Calculated properties

Within DFT (PBEsol), Ga3NSb2 (P3m1, No. 156) is found to have a mean atomic volume of 22.6 Å3/atom.
CsSrBi intermetallic (P4/nmm, No. 129) (external pressure of 1 GPa) was studied in PET-OMat-S (machine-learned potential), where its mean atomic volume equals 48.2 Å3/atom.
Within EAM (force field), Co4NiAl3 (P4mm) (remark: doubtful: it relaxed to a cell whose proportions differ from the given one's by over 8%) is found to have a mean atomic volume of 11.7 Å3/atom.
Within DFT (PBEsol), Al2As3Ga5Sb4 (R3m, No. 160) is found to have a mean atomic volume of 26.2 Å3/atom.
Within r2SCAN+rVV10, AsNb9O25 (P4/n, No. 85) is found to have a mean atomic volume of 13.4 Å3/atom.
Within SevenNet-l3i5 (machine-learned potential), PdIn8 intermetallic (I4/mmm, No. 139) (remark: doubtful: it relaxed to a cell whose proportions differ from the given one's by over 8%) is found to have a mean atomic volume of 26.3 Å3/atom.
PtIrGeSi (Pm) was studied in r2SCAN meta-GGA, where its mean atomic volume equals 15.3 Å3/atom.
Na3BiSe4 (sodium bismuth selenide) (Cmmm, No. 65) was studied in PET-OMAD-S (machine-learned potential), where its mean atomic volume equals 25.1 Å3/atom.